DFT (r2SCAN) run on MnAg3Se4 (I-42m), Mo substituting for Mn, 1 in 4 finished: substitution energy = -0.32 eV
BEEF-vdW run on Sc3Zr2Co2 (C2/m), (001) surface, 14.9 Å film finished: work function = 2.91 eV
DFT (r2SCAN) run on Ti5Sn2 intermetallic (C2/m, monoclinic), niobium on the titanium site (site 1 of 3), site fraction 1/20 finished: lattice constant a = 9.740 Å, lattice constant b = 3.784 Å, lattice constant c = 6.937 Å, mean distance from the doped site to its 12 nearest neighbours = 2.943 Å, change in volume per atom = 0.210 %
DFT (PBEsol) run on IrCo4 intermetallic (I4/mmm, tetragonal), (001) slab, 8.5 Å thin film finished: density of states within about 0.2 eV of the Fermi level = 1.480 states/eV per atom, spin polarisation near the Fermi level = -29.45 %, largest spin moment on one atom = 1.900 μB
DFT (r2SCAN) run on Sr2FeNbO6 (P21/c), neutral Nb vacancy, 40-atom cell (remark: not the ground state) finished: mean outward shift of the defect site's first shell of neighbours = 0.202 Å, largest shift of a host atom = 0.347 Å
r²SCAN+SOC run on yttrium platinum germanide YPt4Ge (Pmma, orthorhombic), (001) slab, 20.5 Å thin film finished: work function = 3.82 eV
MACE-MPA-0 (machine-learned potential) run on InGeGaTe3 (P3m1, trigonal) finished: bulk modulus = 42 GPa
MACE-MPA-0 (machine-learned potential) run on calcium arsenide Ca5As3 (P63/mcm, hexagonal), sodium on the calcium site (14-fold site), site fraction 1/20 finished: substitution energy = 0.54 eV
DFT (PBEsol) run on tetratantalum hafnium pentacarbide (I4/m, tetragonal) finished: bulk modulus = 326 GPa
PBEsol+D3(BJ) run on LiCl (P63/mmc), (11-20) surface, 10.6 Å film finished: ionization potential = 7.87 eV
HSEsol run on Sn2GeSiO8 (100) surface (Imm2, orthorhombic), 9.7 Å thin film finished: calculated smallest direct gap = 3.088 eV
DFT (r2SCAN) run on InAl2NP2 (I-4m2) finished: lattice constant a = 3.732 Å, lattice constant c = 15.36 Å
DFT (r2SCAN) run on Cd4HgS2Te3 (Cm, monoclinic) finished: mean distance from Te to its 4 nearest neighbours = 2.824 Å
DFT (r2SCAN) run on WNiSi, (001) film, about 10 Å thick (on the ordered crystal's own axes), with Co for the outermost W finished: net magnetic moment = 0.24 μB per atom
r²SCAN+SOC run on Y2PtCu4Ga3 (P-4m2), La substituting for Y, 1 in 8 (remark: doubtful: it includes the strain energy of another functional's geometry) finished: substitution energy = 0.14 eV
hybrid DFT (HSE06) run on Hf3Pt2PdZnIn2 (Cm, monoclinic), neutral zinc on the hafnium site (13-fold site), 27 atoms/cell (remark: doubtful: a label or description may not fit the structure that was computed) finished: density of states within about 0.4 eV of the Fermi level = 0.332 states/eV per atom
DFT (r2SCAN) run on molybdenum chromium ruthenium nitride Mo2CrRuN4 (P3m1, trigonal), (11-20) slab, 4.2 Å thin film finished: calculated band gap = 0.00 eV
DFT (r2SCAN) run on Pb2CdHgSn4Se8 (P2/m, monoclinic) finished: density of states within about 0.4 eV of the Fermi level = 0.210 states/eV per atom
hybrid DFT (HSE06) run on manganese iron hafnium silicide MnFeHfSi2 (I-4m2, tetragonal), (100) slab, 7.4 Å thin film (remark: doubtful: it includes the strain energy of another functional's geometry) finished: surface energy = 2.29 J/m²
N12-SX run on titanium platinum nickel germanide Ti3Pt2NiGe3 (P3m1, trigonal), (11-20) slab, 4.1 Å thin film finished: ionization potential = 4.20 eV
optB88-vdW run on zirconium tungsten molybdenum selenide ZrW2MoSe8 (Pmm2, orthorhombic) finished: density of states within about 0.4 eV of the Fermi level = 0.312 states/eV per atom
SevenNet-l3i5 (machine-learned potential) run on LaNdNi4Ge2Sb2 (Imma) finished: volume = 18.6 Å³ per atom
MACE-MPA-0 (machine-learned potential) run on Mg4CuIn (C2/c), (001) surface, 9.9 Å film finished: surface energy = 0.76 J/m²
DFT (PBEsol) run on lanthanum tin lead oxide La4SnPbO10 (P2/m, monoclinic) finished: volume = 13.6 Å³ per atom